Calculated properties

L21 ScAu2In, r2SCAN-optimized geometry by r2SCAN + SOC + Boltzmann transport with a constant mean free path (remark: not checked against measurements) => transverse ordinary magnetoresistance Δρ/ρ0 (three-axis mean, B × mean free path = 100 T·nm) 1.1 %, transverse ordinary magnetoresistance Δρ/ρ0 (three-axis mean, B × mean free path = 1000 T·nm) 38 %, longitudinal orbital MR ratio [ρ(B) − ρ(0)]/ρ(0) at Bℓ = 100 T nm, three-axis mean 0.55 %, longitudinal orbital MR ratio [ρ(B) − ρ(0)]/ρ(0) at Bℓ = 1000 T nm, three-axis mean 15 %